{"compound": "Sn2Te2Se", "space_group": "No. 166", "method": "HSE", "remark": "doubtful: it includes the strain energy of another functional's geometry", "formation energy [eV per atom]": -0.24}
{"compound": "IrNi3", "space_group": "P4/mmm", "system": "(110) surface, 7.3 Å film", "method": "HISS", "remark": "doubtful: the cells may be in different spin or electronic states, so their differences needn't come from the stated change", "net magnetic moment μ [μB/atom]": 0.98}
{"compound": "MnWIr6", "space_group": "P-6m2", "method": "PBEsol+DMFT", "remark": "not the ground state", "long-time d-shell moment in the paramagnet (maximum over sites) [Bohr magnetons]": 2.571, "largest instantaneous d-shell magnetic moment [Bohr magnetons]": 3.094}
{"compound": "Sc8Co3Au3Cu2", "space_group": "I4/mmm", "method": "N12", "remark": "doubtful: it includes the strain energy of another functional's geometry", "mixing enthalpy with respect to P4/mmm Sc4Au3Cu and P4/mmm Sc4Co3Cu [meV per atom]": 50.70}
{"compound": "(110)-oriented Ta5Mo4Ni surface", "space_group": "No. 123", "system": "film thickness 6.8 Å", "method": "r²SCAN", "surface formation energy [J/m2]": 2.84}
{"compound": "Chevrel-phase Mo3Te4", "system": "vanadium-on-molybdenum substitution, 1-in-12 replacement", "method": "DFT-LDA", "remark": "doubtful: it includes the strain energy of another functional's geometry", "substitutional energy [eV]": -0.14}
{"compound": "Ba3TcO6", "space_group": "No. 12", "method": "GGA-PBEsol", "mean atomic volume [A^3/atom]": 16.2}
{"compound": "In4Al3P5Sb2", "space_group": "No. 8", "system": "arsenic-on-antimony substitution (next to 3 Al and 1 In), 1-in-4 replacement", "method": "CAM-B3LYP", "calculated largest spacing between adjacent energy levels near the Fermi level [eV]": 3.574, "calculated E_LUMO − E_HOMO [eV]": 3.574}
{"compound": "potassium hexafluorophosphate (KPF6)", "space_group": "No. 148", "system": "(11-20) surface plane, film thickness 11.0 Å", "method": "r2SCAN+D3(BJ)-ATM", "surface formation energy [J/m2]": 0.19}
{"compound": "DyAgCu4", "space_group": "No. 119", "method": "GGA-PBEsol", "D(E) averaged from about 0.4 eV below to about 0.4 eV above E_F [states/eV per atom]": 1.200, "spin polarization near the Fermi level [%]": -59.99, "largest atomic spin magnetic moment [Bohr magnetons]": 4.765}
{"compound": "HPbSeBr", "space_group": "C2/m", "system": "neutral Se-on-Pb antisite, 24-atom cell, from the pure elements", "method": "DFT-LDA", "remark": "doubtful: it includes the strain energy of another functional's geometry", "E_f [eV]": 1.58}
{"compound": "(100)-oriented Y4AsTe3 surface", "space_group": "No. 139", "system": "film thickness 12.0 Å", "method": "N12", "work function φ [eV]": 2.85}
{"compound": "BaSrLa2Ti4O12", "space_group": "No. 139", "method": "MS1", "D(E) averaged from about 0.4 eV below to about 0.4 eV above E_F [states/eV per atom]": 0.275}
{"compound": "La2Ru3RhGe4", "space_group": "No. 115", "method": "r2SCAN+SOC", "D(E) averaged from about 0.4 eV below to about 0.4 eV above E_F [states/eV per atom]": 0.429}
{"compound": "TaNbCrRu", "space_group": "No. 99", "method": "HSE", "calculated electronic band gap [eV]": 0.00}
{"compound": "(100)-oriented Ta5Co surface", "space_group": "No. 12", "system": "film thickness 9.6 Å", "method": "r²SCAN", "spin polarization near the Fermi level [%]": 1.29, "largest atomic spin magnetic moment [Bohr magnetons]": 1.573}
{"compound": "(10-10)-oriented Mg2RhAl3 surface", "space_group": "No. 194", "system": "film thickness 9.1 Å", "method": "GGA-PBEsol", "surface formation energy [J/m2]": 1.05}
{"compound": "TiCoGe2", "space_group": "No. 129", "method": "optPBE-vdW", "calculated electronic band gap [eV]": 0.00}
{"compound": "RuFeP4", "space_group": "No. 10", "system": "neutral ruthenium-site vacancy, relative to the pure elements, supercell of 24 atoms", "method": "SCAN", "remark": "doubtful: it includes the strain energy of another functional's geometry", "E_f [eV]": 4.40}
{"compound": "Nb12Fe2PdRu", "space_group": "No. 202", "method": "r²SCAN", "mass per unit volume [g/cm³]": 8.938, "mean NN distance [angstrom]": 2.606, "a-axis lattice constant [angstrom]": 10.21, "Ru–neighbour distance averaged over the 12 closest atoms [angstrom]": 2.843, "Pd–neighbour distance averaged over the 12 closest atoms [angstrom]": 2.881}
{"compound": "Li6Sn2SiF18", "space_group": "No. 143", "method": "r2SCAN+D3(BJ)", "mean atomic volume [A^3/atom]": 10.6}
{"compound": "Ga8P3As5", "space_group": "No. 160", "system": "neutral arsenic-site vacancy (site 1 of 5), cell size N_atoms = 48", "method": "r²SCAN", "mean outward displacement of first-shell atoms from the defect site [angstrom]": -0.251, "maximum displacement of a host atom from its unrelaxed position [angstrom]": 0.346}
{"compound": "ScMnNi3Cu3", "space_group": "R3", "method": "SCAN+rVV10", "calculated electronic band gap [eV]": 0.00}
{"compound": "MnAu4Al2", "space_group": "No. 139", "system": "neutral interstitial manganese, cell size N_atoms = 28", "method": "HSE", "D(E) averaged from about 0.4 eV below to about 0.4 eV above E_F [states/eV per atom]": 0.272, "spin polarization near the Fermi level [%]": -3.72, "net spin magnetisation per cell [Bohr magnetons]": 4.67, "largest atomic spin magnetic moment [Bohr magnetons]": 4.491}
{"compound": "orthorhombic copper germanate", "system": "cobalt-on-germanium substitution, 1-in-6 replacement", "method": "N12", "remark": "not the ground state", "net spin magnetisation per cell [Bohr magnetons]": 2.999, "largest atomic spin magnetic moment [Bohr magnetons]": 2.475}
{"compound": "Mn2CoRh5Al8", "space_group": "No. 139", "method": "r²SCAN", "D(E) averaged from about 0.4 eV below to about 0.4 eV above E_F [states/eV per atom]": 0.325, "spin polarization near the Fermi level [%]": 17.43, "largest atomic spin magnetic moment [Bohr magnetons]": 2.693}
{"compound": "Ga5Al3As8", "space_group": "R3m", "system": "Pb substituting for Al (site 2 of 3), 1 in 9", "method": "r2SCAN+rVV10", "calculated E_LUMO − E_HOMO [eV]": 0.000}
{"compound": "Cu3AlTe4", "space_group": "No. 215", "system": "tin-on-aluminum substitution, 1-in-4 replacement", "method": "GGA-PBEsol", "remark": "doubtful", "substitutional energy [eV]": 1.10}
{"compound": "(110)-oriented Y4Ag3Zn surface", "space_group": "No. 123", "system": "film thickness 12.6 Å", "method": "r2SCAN+D3(BJ)", "remark": "doubtful: it includes the strain energy of another functional's geometry", "surface formation energy [J/m2]": 1.32}
{"compound": "CsKIn3", "space_group": "No. 139", "method": "LDA+SOC", "remark": "doubtful: the cell and its end members may not have kept one structure", "mixing enthalpy with respect to I4/mmm Cs2In3 and I4/mmm K2In3 [meV per atom]": 14.63}
{"compound": "MgCd2ZnTe3S", "space_group": "Cm", "method": "DFT-LDA", "mean atomic volume [A^3/atom]": 29.0}
{"compound": "NbSe2IBr", "space_group": "No. 2", "system": "tellurium-on-iodine substitution, 1-in-6 replacement", "method": "HSE06+D3(BJ)", "calculated E_LUMO − E_HOMO [eV]": 0.781, "net spin magnetisation per cell [Bohr magnetons]": 1, "largest atomic spin magnetic moment [Bohr magnetons]": 0.455}